DFT results

r²SCAN run on B4Lu (P4/mbm) finished: net magnetic moment μ = 0.0 μB/atom
r²SCAN run on CsIO3 (Pmn2_1) finished: modulus of rigidity (G) = 15 GPa, Young's modulus E = 36 GPa